First-principles data

bare Co(0001), reaction CoCp2 → C10H9Co* + H* (by C-H scission; CoCp2 = bis(cyclopentadienyl)cobalt) at a full inhibitor layer of butanethiol (bound by BuSH → C4H9S* + ½ H2; 6.1 per nm²), less one molecule per cell,, 1.47 nm² cell by optB88-vdW//r2SCAN+rVV10 (remark: not checked against measurements; a higher saddle may lie on the way; an unconfirmed saddle) → energy of the transition state with respect to the separated reactants 0.82 eV, ΔE‡ shift of the TS level by the inhibitor (inhibited − uninhibited, best site on each) 1.84 eV
w-CoO(0001) with a bridging OH density of 5.7 × 10¹⁴ cm⁻² (Co native oxide model), reaction [C4H9O3P]H* + MoO2Cl2 → [C4H9O3P]MoOCl2(OH)* at a full inhibitor layer of butylphosphonic acid (bound by BuPO3H2 → PC4H10O3* + H*; 2.8 per nm²), 1.40 nm² cell, gas at 10 Pa by transition-state theory on HSE06-D3(BJ)//r2SCAN+rVV10 (remark: not checked against measurements; a chelated product may be lower; its electronic state is in doubt; the product can fall back, so it assumes a further step that takes 1 s; with estimated vibrations) → log10(net TOF / s⁻¹) at 250 °C, without competing reactions -8.8, log10(net TOF / s⁻¹) at 400 °C, without competing reactions -9.7, log10(net TOF / s⁻¹) at 550 °C, without competing reactions -10.2
H/Si0.5Ge0.5(100)-(2×1) (two H per dimer, one on each atom), reaction PH2(tBu) → PH(tBu)* + H* (PH2(tBu) = (tert-butyl)phosphine), 1.22 nm² cell, gas at 10 Pa by transition-state theory on r2SCAN+rVV10 (remark: this method missed its lab check on sticking probabilities; one random arrangement of the alloy; the product can fall back, so it assumes a further step that takes 1 s) → log10(net TOF / s⁻¹) at 150 °C, without competing reactions -8.7, log10(net TOF / s⁻¹) at 250 °C, without competing reactions -9.6, log10(net TOF / s⁻¹) at 350 °C, without competing reactions -10.2, log10(net TOF / s⁻¹) at 450 °C, without competing reactions -10.6
clean (100)-oriented TiN surface, reaction MoO2Cl2 → MoO2Cl* + Cl* at a full inhibitor layer of CF3C2H4SH (bound by CF3C2H4SH → C3H4SF3* + ½ H2; 5.6 per nm²), 1.78 nm² cell, gas at 10 Pa by transition-state theory on rev-vdW-DF2//r2SCAN+rVV10 (remark: not checked against measurements; from a constrained structure, not a true saddle; its electronic state is in doubt; the final products' energy is unknown; the top may be a constrained point on the way into the layer; with estimated vibrations) → log10(net TOF / s⁻¹) at 250 °C, without competing reactions -37.3, log10(net TOF / s⁻¹) at 400 °C, without competing reactions -29.4, log10(net TOF / s⁻¹) at 550 °C, without competing reactions -24.3
bare cubic TaN(100), distorted, reaction HfCl4 → HfCl3* + Cl* at a full inhibitor layer of bis(dimethylamino)dimethylsilane (bound by SiMe2(NMe2)2 → SiC4H12N* + C2H6N*; 1.3 per nm²), 1.54 nm² cell, gas at 10 Pa by transition-state theory on optB88-vdW//r2SCAN+rVV10 (remark: not checked against measurements; its electronic state is in doubt; the ideal slab's distortion is peculiar to this cell; with estimated vibrations) → lg(k/s⁻¹) for the reaction starting from the adsorbed state, 250 °C 5.6
hydroxylated hexagonal La2O3(0001) slab with a surface OH concentration of 10.0 nm⁻², reaction O-H* + MoF6 → O-MoF5* + HF (with that O pulled off the surface in the product's settled form), 1.20 nm² cell by rev-vdW-DF2//r2SCAN+rVV10 (remark: r2SCAN+rVV10 missed its lab check on barriers; a higher saddle may lie on the way; an unconfirmed saddle; includes a surface proton's move; the slab has a lower form; the surface has many forms, and lower ones may exist) → activation barrier from the adsorbed state 1.68 eV
amorphous SiO2 film surface with an areal OH density of 4.1/nm², reaction Ru(PhEt)(Et-chd) → Ru(PhEt)* + Et-chd (Ru(PhEt)(Et-chd) = (1-ethyl-1,4-cyclohexadiene)(ethylbenzene)ruthenium) at a full inhibitor layer of (dimethylamino)trimethylsilane (bound by SiMe3(NMe2) + H* → SiC3H9* + C2H7N; 2.8 per nm²), 1.45 nm² cell, gas at 10 Pa by transition-state theory on optB88-vdW//r2SCAN+rVV10 (remark: not checked against measurements; a higher saddle may lie on the way; crowded by its periodic images; from a constrained structure, not a true saddle; one patch of a glass that a learned potential made; other bonds change too; the constraint may raise the top; the slab has a lower form; the true top may be higher; with estimated vibrations) → log10(net TOF / s⁻¹) at 150 °C, without competing reactions -38.3, log10(net TOF / s⁻¹) at 250 °C, without competing reactions -31.4, log10(net TOF / s⁻¹) at 350 °C, without competing reactions -26.7
amorphous HfO2 film surface with an areal OH density of 6.7/nm², reaction O-H* + HfCl4 → O-HfCl3* + HCl at a full inhibitor layer of butylamine (bound by BuNH2 + OH* → C4H10N* + H2O; 4.2 per nm²), 1.19 nm² cell, gas at 10 Pa by transition-state theory on ωB97M-V//r2SCAN+rVV10 (remark: not checked against measurements; from a constrained structure, not a true saddle; one patch of a glass that a learned potential made; the top may be a constrained point on the way into the layer; with estimated vibrations) → log10(net TOF / s⁻¹) at 150 °C, without competing reactions 4.1, log10(net TOF / s⁻¹) at 250 °C, without competing reactions 3.5, log10(net TOF / s⁻¹) at 350 °C, without competing reactions 2.9
amorphous Al2O3 with 7.2 × 10¹⁴ F atoms/cm², reaction Mo(PhEt)2 → Mo(PhEt)* + PhEt (Mo(PhEt)2 = bis(ethylbenzene)molybdenum), 2.22 nm² cell by rev-vdW-DF2//r2SCAN+rVV10 (remark: not checked against measurements; a structure isn't fully relaxed; one patch of a glass that a learned potential made; the slab has a lower form) → reaction energy to the adsorbed products, relative to the separated reactants 1.04 eV, reaction energy including product desorption, relative to the separated reactants 1.58 eV, by-product desorption energy 0.54 eV
bare W(110), trimethylaluminium adsorbed on a full inhibitor layer of aniline (bound by aniline → C6H6N* + ½ H2; 2.7 per nm²), less one molecule per cell,, 1.48 nm² cell by transition-state theory on rev-vdW-DF2//r2SCAN+rVV10 (remark: not checked against measurements; with estimated vibrations) → Arrhenius E_des for intact molecular desorption at 250 °C 1.75 eV, decadic logarithm of the molecular desorption rate constant in s⁻¹ at 150 °C -1.6, decadic logarithm of the molecular desorption rate constant in s⁻¹ at 250 °C 2.4, decadic logarithm of the molecular desorption rate constant in s⁻¹ at 350 °C 5.1
disordered RuO2 layer on Ru(0001), with 3.8 OH per nm² (a model of ruthenium's native oxide), tris(acetylacetonato)ruthenium adsorbed, 1.57 nm² cell, gas at 10 Pa by transition-state theory on r2SCAN+rVV10 (remark: not checked against measurements; one patch of a glass that a learned potential made) → log10(θ) at adsorption-desorption equilibrium for the intact molecule, 250 °C, reactions ignored -0.5
clean (111) surface of platinum, H2O adsorbed on a full inhibitor layer of ethanol (bound by EtOH → C2H5O* + ½ H2; 4.2 per nm²), 1.67 nm² cell by r2SCAN+rVV10 → d_min(O_molecule–H_surface) 1.69 Å, d_min(H_molecule–O_surface) 1.77 Å, net molecular charge in the adsorbed state (Bader partitioning) -0.04 e
OH/H-terminated Si(100)-(2×1) (one of each per dimer, all OH on the same side of the dimer row), reaction O-H* + HfCp(NMe2)3 → O-Hf(NMe2)3* + CpH (HfCp(NMe2)3 = (cyclopentadienyl)tris(dimethylamido)hafnium), 1.18 nm² cell, gas at 10 Pa by transition-state theory on HSE06-D3(BJ)//r2SCAN+rVV10 (remark: r2SCAN+rVV10 missed its lab check on sticking probabilities; a higher saddle may lie on the way; a lower path may exist; with estimated vibrations) → lg(k/s⁻¹) for the reaction starting from the adsorbed state, 250 °C 3.5
clean (111) surface of copper, (cyclopentadienyl)tris(dimethylamido)hafnium adsorbed on a full inhibitor layer of butyltrihydroxysilane (bound by Si(nBu)(OH)3 → SiC4H11O3* + ½ H2; 5.4 per nm²), 1.48 nm² cell by r2SCAN+rVV10 (remark: not checked against measurements; the reference layer relaxed to a lower form) → adsorption energy for molecular (undissociated) adsorption, negative if favourable -0.58 eV
non-crystalline Ta2O5 (OH coverage 4.7 nm⁻²) carrying the adduct of O-H* + Mo(C6H6)2 → O-Mo(C6H6)(C6H6·H)*, H2 adsorbed, 1.27 nm² cell, gas at 10 Pa by transition-state theory on optB88-vdW//r2SCAN+rVV10 (remark: not checked against measurements; one patch of a glass that a learned potential made; the slab has a lower form) → log10(θ) at adsorption-desorption equilibrium for the intact molecule, 250 °C, reactions ignored -7.3
clean (0001) surface of ruthenium, reaction Ru(tmm)(CO)3 → C7H5O3Ru* + H* (by C-H scission; Ru(tmm)(CO)3 = tricarbonyl(trimethylenemethane)ruthenium) at a full inhibitor layer of (tert-butyl)(dimethylamino)dimethylsilane (bound by SiMe2(tBu)(NMe2) → SiC8H20N* + ½ H2; 1.9 per nm²), 1.57 nm² cell, gas at 10 Pa by transition-state theory on r2SCAN+rVV10 (remark: not checked against measurements; an unconfirmed saddle; the inhibitors move aside, over an unknown barrier; with estimated vibrations) → activation energy of the reaction from the adsorbed state, from the local Arrhenius slope at 250 °C 1.24 eV, log₁₀ of the Arrhenius prefactor for the surface reaction starting from the adsorbed state, in s⁻¹, at 250 °C 12.5, lg(k/s⁻¹) for the reaction starting from the adsorbed state, 250 °C 0.5, lg(k_rev/s⁻¹), T = 250 °C 2.8, log10 of the reactive sticking coefficient at 250 °C -12.1
amorphous Si3N4 with 4.3 NH2 and 4.3 NH per nm², carrying the product of N-H* + MoO2(acac)2 → N-MoO2(acac)* + Hacac, reaction MoO2(acac)* + H2 → MoHO(OH)(acac)*, 2.33 nm² cell by r2SCAN+rVV10 (remark: not checked against measurements; its edge-sharing tetrahedra may be unusually reactive; one patch of a glass that a learned potential made; the precursor's own reaction is doubtful; the reference surface relaxed to a lower form; the slab has a lower form) → activation barrier from the adsorbed state 1.43 eV, energy of the transition state with respect to the separated reactants 1.37 eV, reaction energy to the adsorbed products, relative to the separated reactants 0.45 eV
AlN(0001), with NH2 on three in four of the top Al atoms and NH3 on the rest, carrying the product of N-H* + MoO2(acac)2 → N-MoO(OH)(acac)2*, reaction MoO(OH)(acac)2* + H2 → (MoO(OH)(acac)2·H2)* (with its H-H bond parted), 1.00 nm² cell by optB88-vdW//r2SCAN+rVV10 (remark: not checked against measurements; its electronic state is in doubt; the path was followed in a higher electronic state; the polar slab has an unscreened field; the precursor's own reaction is doubtful; the reference surface relaxed to a lower form) → reaction energy to the adsorbed products, relative to the separated reactants 0.20 eV
clean (111) face of CoSi2 exposing a Si-Co-Si triple layer, reaction Hf(NMe2)4 → C8H23HfN4* + H* (by C-H scission; Hf(NMe2)4 = tetrakis(dimethylamido)hafnium) at a full inhibitor layer of aniline (bound by aniline → C6H6N* + H*; 3.6 per nm²), less one molecule per cell,, 1.10 nm² cell by optB88-vdW//r2SCAN+rVV10 (remark: not checked against measurements; an unconfirmed saddle) → energy of the transition state with respect to the separated reactants -0.10 eV, activation barrier from the adsorbed state 1.12 eV, ΔE‡ shift of the TS level by the inhibitor (inhibited − uninhibited, best site on each) 1.69 eV
H-capped germanium (100)-(2×1) surface, one H on each atom of the dimers, aniline adsorbed, 1.28 nm² cell by optB88-vdW//r2SCAN+rVV10 (remark: not checked against measurements) → adsorption energy for molecular (undissociated) adsorption, negative if favourable -0.49 eV